First-principles data

r²SCAN with HSE06 band edges run on gallium phosphide, phosphorus on the gallium site finished: emission width at 300 K (hole capture at charge 0) = 0.29 eV
r²SCAN with HSE06 band edges run on GaAlO₃ (#33), nitrogen incorporated on the oxygen sublattice, site 4a at 0.02 0.68 0.06 finished: emission width at 300 K (electron capture at charge 0) = 0.77 eV